First-principles data

When AuCrO2 in P63/mmc is calculated with HISS (remark: not the ground state), the net spin moment is 0.75 μB/atom.
When CrGa2Te4 in P-3m1 is calculated with DFT-r2SCAN, the net spin moment is 0.54 μB/atom.